First-principles data

crystal, system, theory, remark, result
amorphous Si3N4 bearing 4.3 NH2 groups and 4.3 NH groups per square nanometer, "N atom (bonded to 2 C and Hf, and to Si of the surface) of intact adsorbed Hf(NMe2)4, coverage 0.86 per nm²", r2SCAN ΔSCF on r2SCAN+rVV10 geometries, "not checked against measurements; one small patch, and a learned potential made the glass; the surface is metastable, as it has a lower form; a bond of the surface opens", ΔEB(N 1s) vs. N bonded to 2 C and 1 Hf in Hf(NMe2)4(g) 0.61 eV; initial-state N 1s binding energy shift (vs. N bound to 2 C and Hf in gaseous TDMAH) 1.54 eV; core-hole screening contribution to the N 1s core-level shift with respect to N bound to 2 C and Hf in gas-phase TDMAH -0.93 eV
amorphous SiO2 with 4.1 OH per nm², "N atom (in C4H12N2Zr; bonded to 2 C and Zr; one of 2 alike) of the adsorbed product of the step O-H* + O-Zr(NMe2)3* → (O)2Zr(NMe2)2* + HNMe2 (earlier: Zr(NMe2)4 binds at O-H and loses NMe2 as HNMe2), coverage 0.69 per nm²", HSE06 ΔSCF on r2SCAN+rVV10 geometries, "not checked against measurements; one small patch, and a learned potential made the glass; the surface is metastable, as it has a lower form; the product may have lower forms", ΔEb(N 1s) vs. gas-phase Zr[N(CH3)2]4 (N bonded to 2 C and Zr) 0.62 eV
bare monoclinic HfO2(-111), "N atom (bonded to 2 C and Hf) of intact adsorbed HfCp(NMe2)3, coverage 0.76 per nm²", HSE06 ΔSCF on r2SCAN+rVV10 geometries, not checked against measurements, N 1s core-level shift (CLS) from the N site with 2 C and one Hf as bonded neighbors in gas-phase Hf(C5H5)(NMe2)3 -0.53 eV